SrZn2(AsO4)2 (P21/c), Li on Sr's site
functional: r2SCAN with HSE06 band edges
zero-phonon line energy E_ZPL for capture of an electron by the defect with charge 0: 3.52 eV
Franck–Condon shift for electron capture at charge 0: 1.21 eV
⟨ħω⟩ (e⁻ capture, initial q = 0): 59 meV
lower-bound Huang-Rhys factor for capture of an electron by the defect with charge 0: 20.7
classical CC-diagram barrier to nonradiative electron trapping by a defect of charge 0: 1.10 eV
vertical emission energy for radiative electron capture by the 0 state: 2.31 eV

Pr5Si2O8(SeO3)3F (P-1), S-for-F substitution
functional: r2SCAN with HSE06 band edges
remark: further charges may be stable
zero-phonon line energy E_ZPL for capture of an electron by the defect with charge 0: 3.64 eV
Franck–Condon shift for electron capture at charge 0: 1.31 eV
⟨ħω⟩ (e⁻ capture, initial q = 0): 51 meV
lower-bound Huang-Rhys factor for capture of an electron by the defect with charge 0: 25.5
classical CC-diagram barrier to nonradiative electron trapping by a defect of charge 0: 1.04 eV
vertical emission energy for radiative electron capture by the 0 state: 2.33 eV